Cd2ZnSeTe2 in I-4m2, No. 119, shear strain of +2.4% between the [001] and [100] directions
functional: r2SCAN
E_strain: 1.326 meV per atom
shear stress: 0.575 GPa

InGaN2 in I-42d, +1% biaxial strain in the (001) plane, other dimensions held
functional: CHGNet 0.3.0 (machine-learned potential)
E_strain: 2.441 meV per atom
average in-plane stress (σxx + σyy)/2 (tensile > 0): 2.778 GPa

Rb2ZrClI3Br2 in Cm, No. 8, +2% uniaxial strain parallel to [001]
functional: vdW-DF3-opt2
E_strain: 0.894 meV per atom
uniaxial normal stress (compression negative): 0.384 GPa

InGaPSb in Pmm2, No. 25, (100)-plane biaxial strain: +3%, cell clamped out of plane
functional: r2SCAN
E_strain: 20.33 meV per atom
average in-plane stress (σxx + σyy)/2 (tensile > 0): 3.838 GPa

As4Se3Te3 in Cm, No. 8, -2% (100) biaxial strain
functional: rVV10
E_strain: 6.015 meV per atom
average in-plane stress (σxx + σyy)/2 (tensile > 0): -1.848 GPa

BaCaAg2As2 in P-3m1, No. 164, +2% (11-20) biaxial strain
functional: PET-MAD-S 1.6 (machine-learned potential)
E_strain: 5.781 meV per atom
average in-plane stress (σxx + σyy)/2 (tensile > 0): 1.817 GPa

Nb2Pt in I4/mcm, No. 140, -1.6% (001) biaxial strain
functional: PET-MAD-S 1.6 (machine-learned potential)
E_strain: 9.421 meV per atom
average in-plane stress (σxx + σyy)/2 (tensile > 0): -5.267 GPa

rock-salt calcium telluride, +1.5% (110) biaxial strain
functional: PBEsol
E_strain: 3.405 meV per atom
average in-plane stress (σxx + σyy)/2 (tensile > 0): 1.150 GPa

indium monotelluride in R-3m, No. 166, -2.4% (0001) biaxial strain
functional: r²SCAN+D3(BJ)
E_strain: 9.126 meV per atom
average in-plane stress (σxx + σyy)/2 (tensile > 0): -1.738 GPa

Ba2SrPbSe4 in P2/m, No. 10, +0.75% (001) biaxial strain
functional: r2SCAN
E_strain: 0.769 meV per atom
average in-plane stress (σxx + σyy)/2 (tensile > 0): 0.489 GPa

Ge2Si in I41/amd, +1% biaxial strain in the (110) plane
functional: MS2
E_strain: 2.117 meV per atom
average in-plane stress (σxx + σyy)/2 (tensile > 0): 1.518 GPa

lanthanum niobate in I41/a, No. 88, +1.6% (001) biaxial strain
functional: r2SCAN
E_strain: 5.459 meV per atom
average in-plane stress (σxx + σyy)/2 (tensile > 0): 3.750 GPa

ZnPbF6 in R-3, +3% uniaxial strain along [1-100], other dimensions held
functional: r2SCAN
E_strain: 1.712 meV per atom
uniaxial normal stress (compression negative): 1.274 GPa

LiCaRuGa3 in R3m, No. 160, -0.75% (0001) biaxial strain
functional: PET-OMAD-S (machine-learned potential)
E_strain: 0.834 meV per atom
average in-plane stress (σxx + σyy)/2 (tensile > 0): -1.033 GPa

HgZn4S5 in I-4, +1.6% biaxial strain in the (001) plane, other dimensions held
functional: r2SCAN
E_strain: 5.119 meV per atom
average in-plane stress (σxx + σyy)/2 (tensile > 0): 2.391 GPa

K4ZnSb2 in R-3m, +2% biaxial strain in the (10-10) plane, other dimensions held
functional: r²SCAN+D4
E_strain: 3.723 meV per atom
average in-plane stress (σxx + σyy)/2 (tensile > 0): 0.671 GPa

Li2TlAlSe4 in I-4, No. 82, -1% (001) biaxial strain
functional: r2SCAN
E_strain: 0.573 meV per atom
average in-plane stress (σxx + σyy)/2 (tensile > 0): -0.370 GPa

GaAl2P2Sb in I-4m2, No. 119, +2% (001) biaxial strain
functional: PBEsol
E_strain: 5.943 meV per atom
average in-plane stress (σxx + σyy)/2 (tensile > 0): 2.055 GPa

niobium arsenide in I41md, No. 109, (100)-plane biaxial strain: +2.4%, cell clamped out of plane
functional: r2SCAN
E_strain: 22.23 meV per atom
average in-plane stress (σxx + σyy)/2 (tensile > 0): 8.006 GPa

fcc copper, -1% uniaxial strain parallel to [110]
functional: EAM (force field)
E_strain: 0.507 meV per atom
uniaxial normal stress (compression negative): -1.401 GPa

LuCoH6 in R-3m, No. 166, +2.25% (0001) biaxial strain
functional: PET-OMAD-S+D3(BJ) (machine-learned potential)
E_strain: 6.212 meV per atom
average in-plane stress (σxx + σyy)/2 (tensile > 0): 5.544 GPa

GeSi7 in Cm, No. 8, -0.8% (001) biaxial strain
functional: GFN1-xTB (tight binding)
E_strain: 1.350 meV per atom
average in-plane stress (σxx + σyy)/2 (tensile > 0): -1.220 GPa

InAlN2 in Pmc21, No. 26, (010)-plane biaxial strain: -2.4%, cell clamped out of plane
functional: r2SCAN
E_strain: 20.14 meV per atom
average in-plane stress (σxx + σyy)/2 (tensile > 0): -10.68 GPa

InGa2Te2Se in Cm, No. 8, +3% (001) biaxial strain
functional: r²SCAN+D3(BJ)
E_strain: 8.404 meV per atom
average in-plane stress (σxx + σyy)/2 (tensile > 0): 1.362 GPa